DFT results

FePdSbO5 [P21/c]
functional: r2SCAN+U+rVV10
density: 6.24 g/cm³

Al$_4$As$_2$Se$_3$ [Cmc2$_1$, orthorhombic]
functional: r2SCAN+rVV10
density: 3.79 g/cm³
energy above competing phases: 11 meV/atom
cohesive energy: 4.06 eV/atom

HfMo$_3$O$_6$ [C2/m, monoclinic]
functional: DFT (r2SCAN)
density: 7.31 g/cm³
energy above competing phases: 116 meV/atom
cohesive energy: 6.32 eV/atom
states at Fermi level: 0.11 per eV per atom

NdFeTe$_3$ [P4/nmm, tetragonal]
functional: r2SCAN+rVV10
density: 6.71 g/cm³
energy above competing phases: 70 meV/atom
states at Fermi level: 0.20 per eV per atom

BaOsO$_3$ [P6$_3$/mmc, hexagonal]
functional: DFT (r2SCAN)
density: 9.11 g/cm³
energy above competing phases: 50 meV/atom
cohesive energy: 5.68 eV/atom
states at Fermi level: 0.22 per eV per atom

fluorite-type PtGa$_2$
functional: DFT-PBEsol
density: 10.71 g/cm³
energy above competing phases: 8 meV/atom
states at Fermi level: 0.38 per eV per atom

Mn$_5$NiSi$_6$ [P3, trigonal]
functional: DFT (r2SCAN)
density: 6.00 g/cm³
energy above competing phases: 23 meV/atom
cohesive energy: 4.40 eV/atom
states at Fermi level: 0.34 per eV per atom

Sc$_5$C$_2$ [R$\bar{3}$m, rhombohedral]
functional: DFT (r2SCAN)
density: 3.13 g/cm³
energy above competing phases: 16 meV/atom
cohesive energy: 5.53 eV/atom
states at Fermi level: 0.54 per eV per atom

Hf$_2$PtSi$_2$ [P2$_1$/m, monoclinic], spin-unpolarized
functional: DFT (r2SCAN)
density: 12.27 g/cm³
cohesive energy: 6.51 eV/atom
states at Fermi level: 0.361 per eV per atom

K$_3$MoN$_3$ [Cmcm, orthorhombic]
functional: DFT (r2SCAN)
density: 3.07 g/cm³
energy above competing phases: -37 meV/atom
cohesive energy: 3.75 eV/atom

MnPdGe [Pnma, orthorhombic]
functional: DFT (r2SCAN)
density: 8.38 g/cm³
cohesive energy: 4.12 eV/atom
states at Fermi level: 0.463 per eV per atom

Cr$_2$Se$_2$S [Pbcn, orthorhombic]
functional: r2SCAN+rVV10
density: 5.34 g/cm³
energy above competing phases: 32 meV/atom
cohesive energy: 4.07 eV/atom

Mg$_2$MnNi$_2$Ga [C2, monoclinic]
functional: DFT (r2SCAN)
density: 5.51 g/cm³
energy above competing phases: 85 meV/atom
cohesive energy: 3.34 eV/atom
states at Fermi level: 0.59 per eV per atom

Pd$_2$C [C2/m, monoclinic]
functional: DFT (r2SCAN)
density: 9.47 g/cm³
energy above competing phases: 81 meV/atom
cohesive energy: 5.19 eV/atom
states at Fermi level: 0.26 per eV per atom

Cu$_3$InO$_3$ [P6$_3$/mmc, hexagonal]
functional: DFT (r2SCAN)
density: 5.59 g/cm³
energy above competing phases: 195 meV/atom
cohesive energy: 4.03 eV/atom

Cu$_2$CrO$_5$ [C2/c, monoclinic]
functional: DFT (r2SCAN)
density: 4.73 g/cm³
energy above competing phases: 31 meV/atom
cohesive energy: 4.42 eV/atom

BiMnO$_2$F [Cm, monoclinic]
functional: r2SCAN+rVV10
density: 7.06 g/cm³
cohesive energy: 4.45 eV/atom

ZnGeSiO$_5$ [P1, triclinic]
functional: DFT (r2SCAN)
density: 4.51 g/cm³
energy above competing phases: 41 meV/atom
cohesive energy: 5.23 eV/atom

Mn2VS4 [C2/m]
functional: r2SCAN+rVV10
density: 3.92 g/cm³
energy above competing phases: 18 meV/atom
cohesive energy: 4.53 eV/atom
states at Fermi level: 0.21 per eV per atom

ScSbS$_3$ [P2$_1$/m, monoclinic]
functional: r2SCAN+rVV10
density: 3.44 g/cm³
cohesive energy: 4.48 eV/atom

GeN [Pbca, orthorhombic]
functional: DFT (r2SCAN)
density: 5.19 g/cm³
cohesive energy: 4.39 eV/atom

Ca$_2$RhO$_5$ [Pnma, orthorhombic]
functional: DFT (r2SCAN)
density: 4.51 g/cm³
cohesive energy: 4.88 eV/atom

Ga8BiAs6N [F-43m]
functional: DFT (r2SCAN)
density: 5.75 g/cm³
energy above competing phases: 195 meV/atom
cohesive energy: 3.17 eV/atom
states at Fermi level: 0.13 per eV per atom

Ge$_2$TeS$_6$ [P2$_1$, monoclinic]
functional: r2SCAN+rVV10
density: 3.38 g/cm³
energy above competing phases: 48 meV/atom
cohesive energy: 3.45 eV/atom